Crystal	Space group	System	Theory	Result	experiment
yttrium zirconium oxide (Y2Zr3O9)	No. 2	-	r²SCAN, of the electrons alone, at long wavelengths	optical anisotropy Δn 0.041; index of refraction 2.122	-
BaV4O11	Cmc21	-	r²SCAN+U	theoretical density 3.58 g cm⁻³; energy above the convex hull of competing phases 94 meV atom⁻¹	-
BeAl2SiN4	No. 121	temperature: 300, grain: 20	DFT-r2SCAN	c-axis lattice thermal conductivity at 300 K from the Boltzmann transport equation with r2SCAN 118.95 W/m·K	-
lutetium tungsten carbide (LuW3C)	No. 123	-	DFT-r2SCAN	bulk modulus B 245 GPa	-
(010) intermetallic NaAu2Tl surface	No. 63	-	DFT-r2SCAN	work function Φ 2.63 eV	-
grossular garnet Ca3Al2Si3O12	-	-	G₀W₀@r²SCAN	theoretical min. direct gap (G0W0, incl. SOC) 8.56 eV; theoretical difference between the direct and fundamental band gaps (G0W0+SOC) 0.00 eV	-
palladium gallium thorium oxide (Pd4GaTh2O3)	No. 139	-	DFT-r2SCAN	bulk modulus B 166 GPa	-
Lu2Zr4O11	Cm	start: r²SCAN, carriers: holes	G₀W₀@r²SCAN, with spin-orbit coupling where it matters, averaged at 300 K, over all directions	average hole effective mass (G0W0) 2.03 m0	-
NiV3O8	P1	-	r²SCAN+U	bulk modulus B 149 GPa	-
ZnBeS2	Pmm2	(124) surface	DFT-r2SCAN	surface formation energy 0.58 J m-2	-
SrFe2O4	P21	-	r²SCAN+U	maximum local magnetic moment 3.68 μ_B; magnetic polarization J 0.00 T; ferromagnetic stabilization energy relative to the lowest competing magnetic order -286 meV per magnetic atom	-
InAl4As5	P21	(10-1) surface	r²SCAN+rVV10	surface formation energy 0.93 J m-2	-
Mo7Re4RuAl2	P4/mmm	spin-orbit: if heavy	Ziman's formula (on r²SCAN's electron-phonon coupling, with PBEsol's spin-orbit correction)	phonon-limited TCR at 300 K (r2SCAN, including any SOC correction) 0.372 % per K	-
magnesium mercury selenide (Mg2HgSe3)	No. 156	-	DFT-r2SCAN	average volume per atom 27.4 Å³/atom	-
scandium titanium nitride (Sc15Ti16N32)	No. 115	-	DFT-r2SCAN	bulk modulus B 246 GPa	-
FeAsO4	No. 65	-	DFT-HSE06	theoretical smallest direct gap 3.00 eV; theoretical band gap including spin-orbit coupling 2.97 eV; theoretical density 5.52 g cm⁻³; energy above the convex hull of competing phases 86 meV atom⁻¹	FeAsO4 (monoclinic, P21/c): density = 4.32 g/cm³ (single crystal, specific gravity)